First-principles data

At the DFT-HSE06 level, CrRu3 in Pmmn shows a bulk modulus B of 341 GPa.
At the DFT-HSE06 level, CsSrBi in P4/nmm shows a me* of 0.18 mₑ.
At the DFT-HSE06 level, rhombohedral LaGaO3 in R-3c (+5.4% shear strain between [0001] and [1-100]) shows a me* of 0.45 mₑ.
At the DFT-HSE06 level, V3IrGaTe8 in R3m shows a total magnetic moment per atom of 0.20 μB per atom.
According to DFT-r2SCAN, MoTiSiC3 in P3m1 has an atomic volume of 12.1 A^3/atom.
According to HSEsol, HfSi5N8 in F-43m has a calculated lowest direct bandgap of 4.630 eV.
According to DFT-PBEsol, GdY3Al4O12 in Pm (in the GdY3Sc4O12 lattice) has a total magnetic moment per atom of 0.35 μB per atom.
At the r2SCAN+D3(BJ) level, C2H6O6 in P2_1/c shows a me* of 3.68 mₑ.
At the mBEEF level, CuSiO3 in Pmma (-2.4% biaxial strain in the (001) plane, other dimensions held) (remark: not the ground state) shows a largest on-site spin moment of 0.712 μB.
At the HSE06+BSE level, downeyite (SeO2) shows an exciton binding energy (lowest direct state) of 0.954 eV, a lowest bright exciton energy of 4.389 eV, an E_onset (α = 10 μm⁻¹) of 4.222 eV, a reflectivity at 589 nm of 13.84 % and a refractive index at 589 nm of 2.184. In experiments on it, the refractive index is 1.76 (at 589 nm).
According to r2SCAN+D3(BJ), C2H6N4Se2 in P2_1/c (+1.5% equibiaxial strain in (001)) has an atomic volume of 11.5 A^3/atom.
At the r2SCAN+rVV10 level, Zr4Cu3Ni5Sn4 in P-43m shows an electronic DOS in a window of about ±0.4 eV centered on the Fermi energy of 0.329 states/eV per atom.
At the r2SCAN+rVV10 level, Ni2Se3 in R-3m shows a ΔEf of -0.29 eV/atom.
According to PBE+U, Eu2Ni5Zn5 in Pmmm has a ΔEf of -0.25 eV/atom.
According to PET-MAD-S 1.6 (machine-learned potential), Mg2PbZn2Te5 in R3m has a lowest zone-center optical phonon frequency (negative if imaginary) of -37.36 1/cm.
At the DFT (LDA) level, Ba3GaO in Pm-3m shows an atomic volume of 30.0 A^3/atom.